When MnGeS2 in C2/m (under biaxial strain of -1% in the (001) plane) is calculated with LDA (VWN)+U, the largest local magnetic moment (spin contribution) is 4.446 Bohr magnetons.
When In9NiCoK in P-6m2 (under biaxial strain of +2.4% in the (10-10) plane) is calculated with PBE, the energy relative to the unstrained structure is 6.370 meV atom⁻¹ and the average in-plane stress (tensile positive) is 1.686 GPa.
We ran r²SCAN on a sheet of WMoS3Se (+1.6% uniaxial strain in its plane, at right angles to a shortest lattice vector) (remark: doubtful) and found that its electron affinity (EA) is 4.4 eV.
We ran SCAN on AlGaInAs3 in Imm2 and found that its average volume per atom is 24 Å^3/atom.